Computed values

tetragonal BAlN₂ (space group P4̄m2)
functional: PBE
remark: doubtful: it includes the strain energy of another functional's geometry
energy relative to the C2 structure: 98.56 meV/atom

stishovite (silica) (space group P4₂/mnm)
functional: PBE
remark: doubtful
energy relative to the C2 structure: 155.2 meV/atom

2H-SiC (space group P63mc), started as wurtzite
functional: rSCAN
remark: doubtful: it includes the strain energy of another functional's geometry
energy relative to the C2 structure: -814.8 meV/atom